Simulation summary

| formula | method | shortest bond from adsorbate C to surface Ni [Å] | shortest bond from adsorbate N to surface Si [Å] | shortest bond from adsorbate C to surface Si [Å] | longest C-C bond length within the adsorbate [Å] | longest C-N bond length within the adsorbate [Å] |
|---|---|---|---|---|---|---|
| CH3CH(CH3)NC(CH2)NCH(CH2)CH2 adsorbate on a Ni/Si-terminated NiSi(010) slab (bulk axes b < a < c) | rev-vdW-DF2 | 2.02 | 1.77 | 1.92 | 1.54 | 1.48 |